Computed values

compound	space group	system	method	result
Co<sub>2</sub>Pd (11-20) surface	P-3m1	film thickness 3.9 Å	GGA-PBE	average DOS within approximately ±0.2 eV of the Fermi level 1.184 states/eV per atom; spin polarization near the Fermi level -69.94 %; largest atomic spin magnetic moment 2.026 μ_B
Ta8CoNi3	P422	-	GGA-PBE	calculated band gap E<sub>g</sub> 0.00 eV
Al<sub>2</sub>Se<sub>2</sub>ClBr	Pmm2	neutral Li interstitial, biaxial ε<sub>∥</sub> = -1.2%, (001) plane in the ordered lattice's basis, cell size 24 atoms	PBE+D3(BJ)	max. displacement of host atoms 0.085 Å
CsKPtCl3Br3	R3m	(11-20) surface, 3.7 Å film	r²SCAN+D3(BJ)-ATM	calculated band gap E<sub>g</sub> 2.31 eV